First-principles data

ordered Si0.5Ge0.25Sn0.25 (Pm), biaxially strained by +1.5% in the (010) plane | DFT (PBE) (remark: without LO-TO splitting) | highest Γ-point phonon frequency: 421 1/cm